MoO2Cl2 adsorbed on a full inhibitor layer of bis(dimethylamino)dimethylsilane (bound by SiMe2(NMe2)2 + H* → SiC4H12N* + C2H7N; 0.7 per nm²) on methylated amorphous SiO2 (a model of SiOCH), with 2.8 Si-CH3 and 1.4 OH per nm² (1.45 nm² cell) was studied in transition-state theory on r²SCAN+rVV10 (remark: not checked against measurements; one patch of a glass that a learned potential made; the slab may have a lower form; with estimated vibrations), where its log10 of the rate coefficient for molecular desorption in s⁻¹ at 250 °C equals 13.0.